{"compound": "V_O–H complex near the Al₂O₃/GaN(0001) interface", "system": "1.1 Å into the amorphous Al2O3 from interface 2, the N face, (000-1), of GaN against Al2O3", "method": "HSE06", "remark": "one site in one model; one charge is only metastable; the passivant doesn't stay bonded at the defect; the defect moves or rebonds away from this site; includes a wider rearrangement of the stack; its depth differs with its charge; this method missed its lab check", "(+3/+2) charge transition level above the VBM of GaN [eV]": 3.67}
{"compound": "single Ti adatom on the Fe(100) surface", "method": "transition-state theory on RPBE", "remark": "the same calculation in r2SCAN+rVV10 missed its lab check on barriers; a lower route may have been missed; functionals disagree on its spin; the prefactor is assumed, and may be tenfold off", "site-exchange rate per path with a top-layer atom, 25 °C [s⁻¹]": 0.016, "site-exchange rate per path with a top-layer atom, 100 °C [s⁻¹]": 13, "site-exchange rate per path with a top-layer atom, 250 °C [s⁻¹]": 27000, "site-exchange rate per path with a top-layer atom, 400 °C [s⁻¹]": 1.9e+06}
{"compound": "zirconium orthosilicate", "space_group": "I4₁/amd", "system": "N-for-O substitution neighboring an O vacancy defect (NO–VO), charge +2, spin 1/2, about Cs symmetry, nucleus: Zr with 6 O at 2.05 to 2.33 Å and 1 N at 2.23 Å, 2.23 Å from the atom with the most spin", "method": "HSE06", "remark": "the isotropic part is numerically unsure by about 3 MHz; the isotropic part lacks core polarization", "smallest-magnitude principal value of the ⁹¹Zr hyperfine tensor [MHz]": 13.2, "intermediate-magnitude principal value of the ⁹¹Zr hyperfine tensor [MHz]": 14.4, "⁹¹Zr hyperfine interaction tensor eigenvalue of greatest magnitude [MHz]": 17.1}
{"compound": "oxidation of the Si–H bond in the silicon cluster model Si(SiH₃)F₂–H by HO₂⁻ in aqueous solution", "system": "3 further explicit waters, etchant at 1 mol/L, an alternative to the lowest path found, multistep oxidation", "method": "r2SCAN-D4/SMD//B3LYP-D4", "remark": "this method missed its lab check; rough, as a constrained structure stands in for a saddle", "overall free-energy barrier ΔG‡ (25 °C, largest climb from the reactants or any earlier minimum) [kJ/mol]": 56.2}
{"compound": "thermal ALD of NiSi on Ni/Si-terminated NiSi(010) (axes b < a < c) from Ni(iPr-amd)2, then SiH3CH3", "system": "doses: 10 Pa for 2 s then 100 Pa for 10 s, with 5 s purges, iPr-amd: N,N'-diisopropylacetamidinate", "method": "a mean-field microkinetic model on RPBE//rev-vdW-DF2 (worse than guessing on published processes)", "remark": "this model missed its lab check; may include a sideways shift of the top layer, which this method favours; growth from the precursor alone may be false; the precursor already loosens a ligand as it lands; the model has no sink for the precursor's carbon, so any that stays limits growth; saturation is unsure, as dense layers rebuild the surface; no growth of NiSi, with solid SiC favoured; that may be false, as this functional puts deposition too far uphill", "net per-cycle Ni growth at 100 °C [atoms/nm²]": 0.00, "net per-cycle Si growth at 100 °C [atoms/nm²]": 0.00, "net per-cycle Ni growth at 200 °C [atoms/nm²]": 0.00, "net per-cycle Si growth at 200 °C [atoms/nm²]": 0.00}
{"compound": "clean Co(0001)", "system": "surface Co atom (bonded to 2 H and 9 Co; 0.1 Å above the adsorbate-free surface's top heavy atom) beside the adsorbed product of the step H2 → H* + H* (H2 dissociates at a bond to H), coverage 1.19 per nm²", "method": "r2SCAN ΔSCF on r2SCAN+rVV10 geometries", "remark": "its calibration, in a metal, may not carry over; the product may have lower forms; about the mean of a spin-split line", "Co 2p3/2 BE (vs. E_F, one-point calibration to experiment) [eV]": 778.37}
{"compound": "m-zirconium dioxide", "system": "Ge-for-Zr substitution neighboring a Si-for-Zr substitution (GeZr–SiZr), charge +1, spin 1/2, about C1 symmetry, nucleus: O with 1 Si at 1.67 Å and 2 Zr at 2.44 to 2.61 Å, 2.14 Å from the atom with the most spin", "method": "HSE06", "oxygen-17 hyperfine interaction tensor eigenvalue closest to zero [MHz]": -8.04, "¹⁷O A-tensor eigenvalue of intermediate magnitude [MHz]": -9.11, "largest-magnitude principal value of the ¹⁷O hyperfine tensor [MHz]": -201, "core-polarization contribution to the ¹⁷O isotropic hyperfine coupling constant [MHz]": 54.9}
{"compound": "bare W(110)", "system": "one impact of a neutral 5 eV O atom, incident along the normal, on a line that passes 0.87 Å from W at the top and 0.84 Å from W 2.1 Å below the top, slab at 0 K, at the moment of the greatest force on the projectile", "method": "r2SCAN+rVV10 on r2SCAN geometries", "remark": "not checked against measurements; one trajectory, not a mean", "potential energy V (zero for the slab at rest with the projectile far away) [eV]": 1.02}
{"compound": "SiF₄ on Si(110) terminated by one H atom per surface Si atom", "system": "coverage 0.80 per nm², intact", "method": "r2SCAN+rVV10", "deformation energy of the surface [eV]": 0.00, "E_def(adsorbate) [eV]": 0.00, "interaction energy of adsorbate and substrate frozen in their adsorbed geometries [eV]": -0.19, "nonlocal dispersion component of E_ads [eV]": -0.13, "ΔZPVE upon adsorption [eV]": 0.01, "highest normal-mode wavenumber of the adsorbate in the harmonic approximation [cm-1]": 1022}
{"compound": "hydroxylated monoclinic HfO2(-111), with 2.3 terminal OH and 2.3 bridging OH per nm²", "system": "reaction O-BCl2* + H2O → O-BCl(OH)* + HCl (co-reactant's ligand exchange; following O-H* + BCl3 → O-BCl2* + HCl; the grafted B is bonded to two O of the surface), 1.31 nm² cell", "method": "r2SCAN+rVV10", "remark": "not checked against measurements; other bonds change too; the reference surface relaxed to a lower form", "reaction energy with reactants and products at infinite separation [eV]": 0.32, "ΔE_rxn from separated reactants to products still adsorbed on the surface [eV]": -0.26, "desorption energy of the gaseous byproduct [eV]": 0.59}
{"compound": "Si-Br cleavage in Si(SiH₃)₃-Br by F⁻ (halogen-etched Si cluster model, aqueous)", "system": "1 further explicit water, etchant at 1 mol/L, associative path", "method": "ωB97M-V/C-PCM//B3LYP-D4", "remark": "this method missed its lab check; the change with temperature is unreliable; rough, as its top isn't a saddle; with so few waters the barrier may be far off", "log10 of the pseudo-first-order Eyring rate constant per bond in s⁻¹ at 80 °C and 1 mol/L etchant": 8.6}
{"compound": "gas-phase dissociation SbCl2(OiPr) → SbCl(OiPr) + Cl", "method": "PBE0-D3(BJ)//ωB97X-D3(BJ)", "remark": "not checked against measurements", "bond strength (BDE, 0 K) [eV]": 3.55}